[HISS] carbon substituted for oxygen near the interface of amorphous Al2O3 with the (001) face of bixbyite In2O3, 6.2 Å from interface 1, on the bixbyite In2O3 side (remark: one site in one model; a nearby site is lower; a lower state of another sort isn't counted; includes a wider rearrangement of the stack; an unsure charge correction; the same calculation in HSE06 missed its lab check): (+4/+2) charge-transition level measured from the valence-band top of bixbyite In2O3 = 2.96 eV